DFT results

According to rVV10, CrSnInCl$_{6}$ (P3) has a net spin moment of 0.33 μB/atom.

According to HSE, MnMg$_{2}$PN$_{4}$ (Fmm2) has a net spin moment of 0.00 μB/atom.

According to GGA-PBEsol, Pd$_{3}$CoTi$_{8}$ (P4/mmm) ((110) plane strained biaxially by +3%, remaining dimensions unchanged) has a net spin moment of 0.04 μB/atom.

According to r²SCAN, AlFe$_{14}$Mn (Cmmm) (uniaxial strain ε = +1% along [001]) has a net spin moment of 2.28 μB/atom.

According to vdW-DF-cx, CuCoTi (I4mm) has a net spin moment of 0.09 μB/atom.

At the r²SCAN level, Rh$_{3}$Pt$_{2}$Co$_{2}$ (R3m) (same cell size and shape as Co$_{2}$Pt$_{2}$Cu$_{3}$) shows a net spin moment of 0.73 μB/atom.

At the HSE12 level, AuNi$_{6}$Ir (P4/mmm) shows a net spin moment of 0.85 μB/atom.

At the HSE level, Ni$_{14}$CoMn (Amm2) (uniaxial strain ε = -1.2% along [010]) shows a net spin moment of 1.07 μB/atom.

At the r2SCAN+SOC level, FeAl (Pm-3m) (+3% shear strain between [001] and [110]) shows a net spin moment of 0.41 μB/atom.

According to mTASK, NiCo$_{2}$Lu (P4/mmm) has a net spin moment of 0.66 μB/atom.

At the WC level, Fe$_{3}$Ta$_{2}$Hf (P4/mmm) shows a net spin moment of 0.32 μB/atom.

According to LDA (VWN), Fe6GaCd (P4/mmm) (on the lattice of Fe6GaIn) has a net spin moment of 1.80 μB/atom.

At the revTPSS level, AlRuBi$_{2}$O$_{6}$ (R$\bar{3}$) shows a net spin moment of 0.10 μB/atom.

At the r²SCAN level, Cr$_{3}$NbC$_{4}$ (Pm$\bar{3}$m) (biaxially strained by -2% in the (001) plane) shows a net spin moment of 0.78 μB/atom.

According to WC, CrCsS$_{2}$ (Immm) has a net spin moment of 0.75 μB/atom.

According to HSE, CuNi$_{3}$Co$_{3}$ (Cm) (same cell size and shape as Co$_{3}$Pt$_{3}$Cu) has a net spin moment of 1.35 μB/atom.